Computed values

crystal & system & functional & remark & ⁶⁷Zn quadrupole coupling C_Q (eQV_zz/h) [MHz] \\
\hline
low-density amorphous InGaZnO4 (4.75 g/cm³) & Zn atom (bonded to 4 O; 2.80 Å from the defect) at an O vacancy (charge 0; the missing O was bonded to 2 In and 1 Zn; nearest metals In at 2.1 Å, In at 2.2 Å, Zn at 2.5 Å, Zn at 2.8 Å and Zn at 3.6 Å) & HSE06 on r2SCAN geometries & such values missed their lab check; a learned potential made the glass & 31.4 \\